Compound	System	Theory	Remark	Reaction barrier measured from the adsorbed initial state [eV]	Relative TS energy (separated reactants = 0) [eV]
fluorinated anatase TiO2(101), with 5.2 terminal F and 5.2 bridging F per nm²	etch step *TiF2 + HF(g) → *TiF2-F + H (on 1 F) (HF splitting its H-F bond), 1.16 nm² cell	rev-vdW-DF2//r²SCAN+rVV10	not checked against measurements	0.74	0.54